DFT results

[r²SCAN+rVV10] Q³ α-cristobalite SiO2(101) surface (4.9 SiOH nm⁻²), gain peak (mostly the O-H stretch of weakly hydrogen-bonded OH bonded to Si; the 3rd highest in wavenumber of 3 such) in the infrared difference spectrum (after less before, reacting groups only, field normal to the surface, 20 cm-1 line width) of the step O-H* + HfCp2Cl2 → O-Hf(C5H5)2Cl* + HCl, cell area 1.6 nm² (remark: such values missed their lab check in r2SCAN+rVV10; the product may have lower forms): vibrational frequency in the harmonic approximation = 3674 cm-1